{"compound": "aqueous oxidation of the Si-H bond of Si(SiH3)3-H (a cluster model of silicon) by H2O2 with HCl", "system": "3 additional explicit water molecules, 1 M preassociated etchant, single-step oxidation", "method": "ωB97M-V/SMD//B3LYP-D4", "remark": "this method missed its lab check", "Eel(reactant complex) − Eel(separated reactants) [kJ/mol]": -23.6, "E_elec(PC) rel. to isolated reactants [kJ/mol]": -448.2}